| Crystal | Space group | Method | Remark | top zone-centre optical mode [1/cm] |
|---|---|---|---|---|
| tetragonal Sc2Zn2Al | P4/mbm | DFT (PBEsol) | without LO-TO splitting | 272 |
| cubic NaPbIrH6 | F-43m | DFT (PBEsol) | without LO-TO splitting | 1987 |